Calculated properties

A neutral vacant Mg site (11-fold site) in hexagonal Ca-Mg-In compound CaMg6In4 in P-6m2, #187 (33-atom cell) was studied in HSE06, where its N(E) within ~0.4 eV of EF equals 0.318 states/eV per atom. A neutral Fe-on-Ru antisite in orthorhombic V-Ru-Fe-Pt compound VRuFePt in Pmmm, #47 (32-atom cell, from the pure elements) was studied in r2SCAN+rVV10 (remark: doubtful: it includes the strain energy of another functional's geometry), where its defect formation enthalpy ΔHf equals -0.01 eV. Within N12, tetragonal magnesium mercury telluride MgHgTe2 in I-42d, #122 is found to have a cell volume per atom of 34.2 A^3/atom. The (100) surface of MgLaCu2Al in I-4m2 (8.3 Å film) was studied in PBEsol, where its theoretical band gap Eg equals 0.00 eV.